CsCl-type NiAl(110)–C–CsCl-type NiAl(110) junction with 6.9 C atoms per nm², layers listed bottom to top, close-packed directions aligned / PBEsol + Landauer transport (remark: the same calculation in r2SCAN missed its lab check on sharp joins of pure metals; an idealized interface; a lower structure may exist) / RA product 0.713 fΩ m² / 1 − T̄ (T̄ = mean electron transmission probability) 42.4 % / Landauer conductance divided by cross-sectional area 0.5944 ×10¹⁵ S/m²
the Σ79 (10 7 3)[-111] symmetric tilt grain boundary in fcc Cu / PBEsol + Landauer transport (remark: the same calculation in r2SCAN missed its lab check) / RA product 0.143 fΩ m² / 1 − T̄ (T̄ = mean electron transmission probability) 14.1 % / Landauer conductance divided by cross-sectional area 0.9881 ×10¹⁵ S/m²
Σ41 (910)[001] symmetric tilt grain boundary in bcc Nb / PBEsol + Landauer transport (remark: the same calculation in r2SCAN missed its lab check; may depend on the cell's size) / RA product 0.370 fΩ m² / 1 − T̄ (T̄ = mean electron transmission probability) 41.9 % / Landauer conductance divided by cross-sectional area 1.133 ×10¹⁵ S/m²
Σ27 (115)[1-10] symmetric tilt grain boundary in fluorite CoSi2 / LAK + Landauer transport (remark: the same calculation in r2SCAN missed its lab check on pure metals' clean boundaries) / RA product 1.35 fΩ m² / 1 − T̄ (T̄ = mean electron transmission probability) 51.5 % / Landauer conductance divided by cross-sectional area 0.3819 ×10¹⁵ S/m²
metal-to-metal interface of fcc Rh(111) with an interfacial Cl dose of 3.6 × 10¹⁴ at/cm², bottom-up layer sequence, 0° between close-packed rows, leads aligned with one another / r2SCAN + Landauer transport (remark: this method missed its lab check on sharp joins of pure metals; an idealized interface; it has moments that may be an artifact) / RA product 0.247 fΩ m² / 1 − T̄ (T̄ = mean electron transmission probability) 34.9 % / Landauer conductance divided by cross-sectional area 1.414 ×10¹⁵ S/m²
Σ5 (430)/(100)[001] asymmetric tilt grain boundary in bcc Ta / LAK + Landauer transport (remark: the same calculation in r2SCAN missed its lab check) / RA product 0.872 fΩ m² / ⟨R⟩ for electrons impinging from the (430) grain 58.6 % / ⟨R⟩ for electrons impinging from the (100) grain 59.7 % / Landauer conductance divided by cross-sectional area 0.6782 ×10¹⁵ S/m²
(22-41)[1-100] symmetrical tilt boundary in hexagonal close-packed titanium / r2SCAN + Landauer transport (remark: this method missed its lab check) / RA product 1.29 fΩ m² / 1 − T̄ (T̄ = mean electron transmission probability) 44.0 % / Landauer conductance divided by cross-sectional area 0.3414 ×10¹⁵ S/m²
(10-16)[1-210] symmetrical tilt boundary in hexagonal close-packed osmium / PBEsol + Landauer transport (remark: the same calculation in r2SCAN missed its lab check) / RA product 0.963 fΩ m² / 1 − T̄ (T̄ = mean electron transmission probability) 58.8 % / Landauer conductance divided by cross-sectional area 0.6105 ×10¹⁵ S/m²
bcc Mo(001) / 4 atomic planes of rock-salt TiN(001) / bcc Mo(001) junction, from bottom to top, strain no more than 2.6%, close-packed rows aligned / PBEsol + Landauer transport (remark: the same calculation in r2SCAN missed its lab check on sharp joins of pure metals; an idealized interface) / RA product 5.21 fΩ m² / 1 − T̄ (T̄ = mean electron transmission probability) 87.4 % / Landauer conductance divided by cross-sectional area 0.1678 ×10¹⁵ S/m²
interface between fcc Cu(111) and CrB-type ZrAl(001), bottom-to-top order, 20:6 surface-cell match, maximum strain 1.1%, 2° twist between close-packed rows of successive crystals / LAK + Landauer transport (remark: the same calculation in r2SCAN missed its lab check on sharp joins of pure metals; an idealized interface) / RA product 2.29 fΩ m² / mean electron reflectivity seen from the lower Cu 77.4 % / R̄ for electrons incident from the upper ZrAl 38.4 % / Landauer conductance divided by cross-sectional area 0.2522 ×10¹⁵ S/m²
fcc Cu(111) / 4 atomic planes of fcc Ir(111) / fcc Cu(111) junction, bottom-to-top order, 13:12:13 commensurate interface supercell (surface cells per layer), max. strain 2.1%, layer-to-layer twist of close-packed rows 16°, then 16°, top and bottom electrodes aligned / r2SCAN + Landauer transport (remark: this method missed its lab check on sharp joins of pure metals; an idealized interface) / RA product 0.525 fΩ m² / 1 − T̄ (T̄ = mean electron transmission probability) 36.9 % / Landauer conductance divided by cross-sectional area 0.7019 ×10¹⁵ S/m²
sigma-17 [1-10] symmetric tilt boundary on (334) in face-centred cubic Ir / PBEsol + Landauer transport (remark: the same calculation in r2SCAN missed its lab check) / RA product 0.424 fΩ m² / 1 − T̄ (T̄ = mean electron transmission probability) 45.2 % / Landauer conductance divided by cross-sectional area 1.065 ×10¹⁵ S/m²
the Σ51 (551)[1-10] symmetric tilt grain boundary in rock-salt TaC / PBEsol with spin–orbit coupling + Landauer transport (remark: the same calculation in r2SCAN missed its lab check on pure metals' clean boundaries) / RA product 0.902 fΩ m² / 1 − T̄ (T̄ = mean electron transmission probability) 49.5 % / Landauer conductance divided by cross-sectional area 0.5487 ×10¹⁵ S/m²
Σ57 (871)[-111] symmetric tilt grain boundary in bcc Mo / PBEsol + Landauer transport (remark: the same calculation in r2SCAN missed its lab check) / RA product 0.547 fΩ m² / 1 − T̄ (T̄ = mean electron transmission probability) 39.8 % / Landauer conductance divided by cross-sectional area 0.7270 ×10¹⁵ S/m²
the (20-23)[1-210] symmetric tilt grain boundary in hcp Zr / LAK + Landauer transport (remark: the same calculation in r2SCAN missed its lab check) / RA product 2.41 fΩ m² / 1 − T̄ (T̄ = mean electron transmission probability) 55.1 % / Landauer conductance divided by cross-sectional area 0.2284 ×10¹⁵ S/m²
the bcc Mo(110) / 29 O atoms per nm² / hcp Ru(0001) junction, listed from the bottom up, matched at 14:15 surface cells, strained by up to 1.4%, each crystal's close-packed rows turned from the last one's by 11° / PBEsol + Landauer transport (remark: the same calculation in r2SCAN missed its lab check on sharp joins of pure metals; an idealized interface; its magnetic state is unsure; a lower structure may exist) / RA product 7.44 fΩ m² / mean electron reflectivity seen from the lower Mo 89.9 % / ⟨R⟩ for electrons impinging from the top Ru lead 92.6 % / Landauer conductance divided by cross-sectional area 0.1227 ×10¹⁵ S/m²